Calculations on a neutral missing oxygen atom (next to 2 Ti) in Sr2TiNbO6 (P4/mmm) (30-atom cell) with PBEsol yield a density of states within about 0.4 eV of the Fermi level of 0.315 states/eV per atom. Calculations on the (0001) surface of layered hexagonal AlN (P63/mmc) (10.5 Å film) with SCAN yield an electron affinity of 1.74 eV. When AlN (wurtzite, P63mc) is measured, the electron affinity is 1.9 eV (298 K). Calculations on substitutional vanadium on the hafnium site (site 1 of 6) in Hf2CN (Pm) (16.7% V) with PBE yield a density of states within about 0.4 eV of the Fermi level of 0.324 states/eV per atom. Calculations on a PdNiAl3(11-20) slab (P3m1) (4.1 Å film) with PBE yield a work function of 4.40 eV. With PET-OMat-S (machine-learned potential), we obtain for PtNiSi (I-4m2) a lowest optical phonon at the zone centre (negative if imaginary) of 196.8 cm⁻¹. With MACE-MPA-0 (machine-learned potential), we obtain for an alpha-cristobalite-like carbon dioxide(001) slab (7.0 Å film) a surface energy of -0.45 J/m2. Calculations on substitutional tantalum on the iridium site (site 1 of 2) in RuIr3O8 (Cmmm) (1 in 6) with PBE yield a density of states within about 0.4 eV of the Fermi level of 0.459 states/eV per atom. Calculations on the (100) surface of RuB2 (Pmmn) (5.7 Å film) with PBEsol yield a surface energy of 2.88 J/m2. With r²SCAN, we obtain for a Ni2SbAs(11-20) slab (P-6m2) (11.3 Å film) a density of states within about 0.2 eV of the Fermi level of 0.560 states/eV per atom. Calculations on a HgZnSe2(10-10) slab (P63mc) (11.0 Å film) with PBE yield a mean distance to the nearest neighbour of 2.498 Å, a distance between the film's outermost nuclei of 10.65 Å and a shortest distance between two atoms of 2.335 Å. With PBEsol, we obtain for a Ti3Nb3Bi2(10-10) slab (R32) (8.7 Å film) a surface energy of 1.62 J/m2. With PBEsol, we obtain for neutral hydrogen at an interstitial site in B2PAs (P-4m2) (32-atom cell, from the pure elements) a formation energy of 2.23 eV. Calculations on a neutral Si-on-Ge antisite (site 1 of 4) in SiGe (Pm) (32-atom cell, Ge-rich) with AM05 (remark: doubtful: it includes the strain energy of another functional's geometry) yield a formation energy of -0.01 eV. Calculations on a neutral missing copper atom (site 1 of 2) in MgCu2SnTe4 (I-4) (32-atom cell, from the pure elements) with RPBE (remark: doubtful: it includes the strain energy of another functional's geometry) yield a formation energy of 0.38 eV. Calculations on Na3AsP2H18 (P-3m1) with r²SCAN yield a calculated band gap of 0.33 eV. With PBE, we obtain for a CoFe(11-20) slab (R-3m) (8.9 Å film) a density of states within about 0.2 eV of the Fermi level of 1.193 states/eV per atom, a spin polarisation near the Fermi level of -70.48 % and a largest spin moment on one atom of 2.964 μB. Calculations on the (110) surface of SrZn2Ag (P4/mmm) (12.1 Å film) with PBEsol yield a work function of 3.02 eV. Calculations on an ultrathin sheet of VSn3S8 (P-3m1) (1 layer) with PBE+D3(BJ) yield a spin polarisation near the Fermi level of 97.52 % and a largest spin moment on one atom of 0.901 μB. Calculations on ZrSn3S8 (P2/m) with PET-OMat-S+D3(BJ) (machine-learned potential) yield a bulk modulus of 39 GPa. Calculations on substitutional scandium on the titanium site (site 2 of 2) in orthorhombic lanthanum dititanate (Cmc21) (1 in 8) with PBEsol yield a substitution energy of 1.89 eV. Calculations on a neutral missing magnesium atom (4-fold site) in Mg2AsI (P3m1) (under -0.75% of biaxial strain in the (0001) plane (on the ordered crystal's own axes), 36-atom cell) with PBEsol (remark: doubtful: the moment doesn't fit the electron count, so bands are partly filled on this k-mesh) yield a net spin moment of the cell of 1 μB and a largest spin moment on one atom of 0.381 μB. Calculations on the (110) surface of germanium (Ge) (6.1 Å film, hydrogen-capped) with PBE yield an ionization energy of 4.64 eV. With rigid-ion Morse (force field), we obtain for a Ruddlesden-Popper barium orthostannate(001) slab (19.9 Å film) a surface energy of 0.62 J/m2. With PBEsol, we obtain for a neutral copper-on-aluminum antisite (site 5 of 5) in CuAl7 (P2/m) (32-atom cell) a mean outward shift of the defect site's first shell of neighbours of -0.036 Å and a largest shift of a host atom of 0.117 Å. With PBE, we obtain for substitutional aluminum on the tin site in a sheet of ZnSnBr6 (1 in 4) a work function of 7.07 eV. With LDA, we obtain for the (110) surface of Pb6S3SeTe2 (P2/m) (3.8 Å film) an ionization energy of 4.28 eV. With PET-OMAD-S (machine-learned potential), we obtain for Zn2SnSiN4 (Pc) a shear modulus (Hill average) of 77.15 GPa, a Young's modulus (Hill average) of 200.4 GPa and a highest zone-centre vibration of the computed cell of 816.8 cm⁻¹. Calculations on a L10 PdNi(110) slab (P4/mmm) (7.5 Å film) with PBEsol yield a density of states within about 0.2 eV of the Fermi level of 1.678 states/eV per atom, a spin polarisation near the Fermi level of -72.61 % and a largest spin moment on one atom of 0.892 μB. With vdW-DF, we obtain for a sheet of rhombohedral Bi2Se3 (R-3m) (1 layer) an electron affinity of 4.94 eV. With LDA, we obtain for Ta3W5 (Pmmm) a volume of 16.1 Å³/atom. With rev-vdW-DF2, we obtain for substitutional zirconium on the bismuth site in SnBiSbTe4 (R3m) (1 in 4) a lattice constant a of 4.403 Å, a lattice constant c of 41.47 Å, a mean distance from the doped site to its 6 nearest neighbours of 2.956 Å and a change in volume per atom of -0.554 %. Calculations on a neutral As vacancy in Al2PAs (P-4m2) (32-atom cell, from the pure elements) with PET-OMat-S+D3(BJ) (machine-learned potential) yield a formation energy of 3.63 eV.